Computed values

With harmonic transition-state theory on rev-vdW-DF2, we obtain for surface decomposition of CH3* to CH2* + H* on the Al termination of θ-CuAl2(001) (remark: this method missed its lab check on barriers) a log10 of the forward rate constant in s⁻¹ at 200 °C of -2.2, a log10 of the forward rate constant in s⁻¹ at 300 °C of 0.3, a log10 of the forward rate constant in s⁻¹ at 400 °C of 2.0 and a lg(k_rev/s⁻¹) at 300 °C, site-normalised, unit coverages of 0.2.
Calculations on the reaction Ti(N(CH3)2)3(Cp)* + H* → Ti(N(CH3)2)3* + CpH* on N/Ti-terminated TiN(100) with harmonic transition-state theory on rev-vdW-DF2 (remark: this method missed its lab check on barriers; the path may rise further; a lower path, on which other bonds change too, may exist; only an estimate, as no saddle converged) yield a log10 k_fwd (s⁻¹ per site, unit coverages) at 200 °C of -5.6, a log10 k_fwd (s⁻¹ per site, unit coverages) at 300 °C of -2.2, a log10 k_fwd (s⁻¹ per site, unit coverages) at 400 °C of 0.2 and a lg(k_rev/s⁻¹) at 300 °C, site-normalised, unit coverages of -11.2.
With harmonic transition-state theory on r²SCAN+rVV10//rev-vdW-DF2, we obtain for the reaction hfac* → CHC(CF3)O* + CF3CO* on Rh(111) (hfac: hexafluoroacetylacetonate) (remark: the same calculation in rev-vdW-DF2 missed its lab check on barriers; the slab's lower magnetic state isn't used) a log10 of the forward rate constant in s⁻¹ at 200 °C of 5.7, a log10 of the forward rate constant in s⁻¹ at 300 °C of 7.1, a log10 of the forward rate constant in s⁻¹ at 400 °C of 8.1 and a lg(k_rev/s⁻¹) at 300 °C, site-normalised, unit coverages of 5.3.
With harmonic transition-state theory on rev-vdW-DF2, we obtain for the surface reaction Ru(C2H5)Cl3* + H* → RuCl3* + C2H6* on the Al-terminated RuAl(100) surface (remark: this method missed its lab check on barriers; a lower minimum lies just before the saddle) a log10 k_fwd (s⁻¹ per site, unit coverages) at 200 °C of 7.0, a log10 k_fwd (s⁻¹ per site, unit coverages) at 300 °C of 8.2 and a log10 k_fwd (s⁻¹ per site, unit coverages) at 400 °C of 9.0.
Calculations on C2H2* → 2 CH* on Mo(110) with harmonic transition-state theory on RPBE//rev-vdW-DF2 yield a log10 of the forward rate constant in s⁻¹ at 200 °C of 2.5, a log10 of the forward rate constant in s⁻¹ at 300 °C of 4.4, a log10 of the forward rate constant in s⁻¹ at 400 °C of 5.8, a lg(k_rev/s⁻¹) at 300 °C, site-normalised, unit coverages of 2.8 and a log10 of the reactive sticking probability at 300 °C of 0.0.
With harmonic transition-state theory on r²SCAN+rVV10//rev-vdW-DF2, we obtain for the reaction SiHI* → SiH* + I* on Ni/Si-terminated NiSi(111) (remark: the same calculation in rev-vdW-DF2 missed its lab check on barriers) a log10 of the forward rate constant in s⁻¹ at 200 °C of 9.1, a log10 of the forward rate constant in s⁻¹ at 300 °C of 9.8, a log10 of the forward rate constant in s⁻¹ at 400 °C of 10.2 and a lg(k_rev/s⁻¹) at 300 °C, site-normalised, unit coverages of -0.3.
With harmonic transition-state theory on r²SCAN+rVV10//rev-vdW-DF2, we obtain for surface decomposition of SiCl3F* to SiCl2F* + Cl* on the Si termination of TaSi2(10-12) (remark: the same calculation in rev-vdW-DF2 missed its lab check on barriers) a log10 of the forward rate constant in s⁻¹ at 200 °C of 5.6, a log10 of the forward rate constant in s⁻¹ at 300 °C of 6.7, a log10 of the forward rate constant in s⁻¹ at 400 °C of 7.6, a lg(k_rev/s⁻¹) at 300 °C, site-normalised, unit coverages of -1.6 and a log10 of the reactive sticking probability at 300 °C of -6.2.
Calculations on *CH3C(C)CH3 → *CH3C(C)CH2 + *H on the Al/Ni-terminated NiAl(110) facet with harmonic transition-state theory on r²SCAN+rVV10//rev-vdW-DF2 (remark: the same calculation in rev-vdW-DF2 missed its lab check on barriers; the surface itself rearranges) yield a log10 of the forward rate constant in s⁻¹ at 200 °C of 0.8, a log10 of the forward rate constant in s⁻¹ at 300 °C of 2.6, a log10 of the forward rate constant in s⁻¹ at 400 °C of 3.9 and a lg(k_rev/s⁻¹) at 300 °C, site-normalised, unit coverages of 5.5.
With harmonic transition-state theory on optB88-vdW//rev-vdW-DF2, we obtain for the reaction Ir(EtCp)* → Ir* + (EtCp)* on Si-terminated IrSi(011) (axes b < a < c) (remark: the same calculation in rev-vdW-DF2 missed its lab check on barriers; DFT didn't follow the whole path) a log10 of the forward rate constant in s⁻¹ at 200 °C of -13.5, a log10 of the forward rate constant in s⁻¹ at 300 °C of -9.0, a log10 of the forward rate constant in s⁻¹ at 400 °C of -5.8 and a lg(k_rev/s⁻¹) at 300 °C, site-normalised, unit coverages of 1.8.
With harmonic transition-state theory on RPBE//rev-vdW-DF2, we obtain for the reaction MoNCl2* + H* → MoNCl* + HCl* on Mo/N-terminated β-Mo2N(001) (remark: probably too high; no saddle, and the path may rise further) a log10 k_fwd (s⁻¹ per site, unit coverages) at 200 °C of -9.4, a log10 k_fwd (s⁻¹ per site, unit coverages) at 300 °C of -5.1, a log10 k_fwd (s⁻¹ per site, unit coverages) at 400 °C of -2.1 and a lg(k_rev/s⁻¹) at 300 °C, site-normalised, unit coverages of 8.2.
With harmonic transition-state theory on RPBE//rev-vdW-DF2, we obtain for the reaction SiIN(CH3)2* → N(CH3)2* + SiI* on Si-terminated tetragonal WSi2(112) a log10 of the forward rate constant in s⁻¹ at 200 °C of 12.8, a log10 of the forward rate constant in s⁻¹ at 300 °C of 12.9, a log10 of the forward rate constant in s⁻¹ at 400 °C of 12.9 and a lg(k_rev/s⁻¹) at 300 °C, site-normalised, unit coverages of 8.0.
Calculations on the reaction CH3C(CH)CH3* → CH3C(C)CH3* + H* on Al-terminated Al3Ti(110) with harmonic transition-state theory on optB88-vdW//rev-vdW-DF2 (remark: the same calculation in rev-vdW-DF2 missed its lab check on barriers) yield a log10 of the forward rate constant in s⁻¹ at 200 °C of 9.1, a log10 of the forward rate constant in s⁻¹ at 300 °C of 9.8, a log10 of the forward rate constant in s⁻¹ at 400 °C of 10.3 and a lg(k_rev/s⁻¹) at 300 °C, site-normalised, unit coverages of 10.4.
Calculations on the reaction ZrCl4* + Si* → ZrCl3* + SiCl* on Si-terminated ZrSi2(021) (axes c < a < b) with harmonic transition-state theory on rev-vdW-DF2 (remark: this method missed its lab check on barriers) yield a log10 k_fwd (s⁻¹ per site, unit coverages) at 200 °C of 5.7, a log10 k_fwd (s⁻¹ per site, unit coverages) at 300 °C of 6.9, a log10 k_fwd (s⁻¹ per site, unit coverages) at 400 °C of 7.8 and a lg(k_rev/s⁻¹) at 300 °C, site-normalised, unit coverages of 3.8.
Calculations on the reaction cyclo[CH2CH2CHCHCH2CHCHCH]* → cyclo[CH2CHCHCH2CHCHCHCH]* + H* on Cu(111) with harmonic transition-state theory on r²SCAN+rVV10//rev-vdW-DF2 (remark: the same calculation in rev-vdW-DF2 missed its lab check on barriers) yield a log10 of the forward rate constant in s⁻¹ at 200 °C of 6.7, a log10 of the forward rate constant in s⁻¹ at 300 °C of 7.8, a log10 of the forward rate constant in s⁻¹ at 400 °C of 8.6 and a lg(k_rev/s⁻¹) at 300 °C, site-normalised, unit coverages of 7.6.
With harmonic transition-state theory on rev-vdW-DF2, we obtain for the reaction CH3CH2CH3* → CH3CH2CH2* + H* on Al/Co-terminated CoAl(110) (remark: this method missed its lab check on barriers) a log10 of the forward rate constant in s⁻¹ at 200 °C of 6.7, a log10 of the forward rate constant in s⁻¹ at 300 °C of 7.6, a log10 of the forward rate constant in s⁻¹ at 400 °C of 8.3, a lg(k_rev/s⁻¹) at 300 °C, site-normalised, unit coverages of 5.2 and a log10 of the reactive sticking probability at 300 °C of -4.7.
Calculations on CCHC(C)CHO* → CCHC(C)CO* + H* on Ru(10-11) with harmonic transition-state theory on rev-vdW-DF2 (remark: this method missed its lab check on barriers) yield a log10 of the forward rate constant in s⁻¹ at 200 °C of 6.7, a log10 of the forward rate constant in s⁻¹ at 300 °C of 7.9, a log10 of the forward rate constant in s⁻¹ at 400 °C of 8.7 and a lg(k_rev/s⁻¹) at 300 °C, site-normalised, unit coverages of 6.7.